## C14H19N3 (No. 4)
r2SCAN+rVV10 results
B0: 12 GPa

## Nb10Ge6S (No. 162)
r²SCAN results
B0: 191 GPa

## Ca3IrN3 (No. 63)
r²SCAN results
B0: 98 GPa

## Ti4NbZn3 (No. 47)
r²SCAN results
B0: 120 GPa

## La2PdAl6Si4 (No. 166)
r²SCAN results
B0: 85 GPa

## MnPtSbO6 (No. 7)
r2SCAN+U results
B0: 216 GPa

## Ca3Ga2P4 (No. 58)
r²SCAN results
B0: 57 GPa

## Zr3NiAu2Al3 (No. 189)
r²SCAN results
B0: 146 GPa

## CoVS3 (No. 11)
r2SCAN+rVV10 results
B0: 81 GPa

## AgTaS3 (No. 63)
r²SCAN results
B0: 93 GPa

## VSb4O12 (No. 1)
r2SCAN+U results
B0: 123 GPa

## La5InAl4 (No. 123)
r²SCAN results
B0: 51 GPa

## Ca3Ir4Ge13 (No. 223)
r²SCAN results
B0: 108 GPa

## Ca2MgAg3 (No. 194)
r²SCAN results
B0: 50 GPa

## Y3IrI3 (No. 11)
r2SCAN+rVV10 results
B0: 28 GPa

## PdAu6Al2 (C2/m)
r²SCAN results
B0: 132 GPa